Simulation summary

Within DFT-HSE06, Na₂BiCuBr₆ [R3] is found to have a theoretical band-gap energy of 3.51 eV.

Ca3Sn12(BO3)10 [P-1] was studied in r²SCAN with independent particles and HSE06's gap, at long wavelengths, where its Δn(ω→0) in the IPA equals 0.095 and its zero-frequency IPA refractive index n(0) equals 1.91.